When W3Ni2N (P4132) is calculated with r²SCAN+rVV10, the DOS within ~0.4 eV of EF is 0.543 states/eV per atom.